crystal  system  method  remark  In 3d core-level shift (CLS) from the mean In binding energy in the pristine film [eV]
a-InGaZnO4 at a low density of 5.53 g/cm³  In atom (neighbours O at 2.03, 2.10, 2.13 and 2.18 Å; H at 1.94 Å; nearest metal In at 3.21 Å; 1.94 Å from the defect) at an O vacancy holding one H (charge -1; as H on metal; the missing O was bonded to 3 In and 1 Zn; nearest metals In at 1.7 Å, Zn at 2.0 Å, In at 2.5 Å, In at 2.7 Å and In at 2.8 Å)  HSE06 ΔSCF on r²SCAN geometries  not checked against measurements; a learned potential made the glass; it may ionize in a larger cell; metals trap two of the electrons, and in HSE06 such forms are almost never as stable as charge +1; without the cell's charged background, about 0.2 eV higher per unit of positive charge  -0.20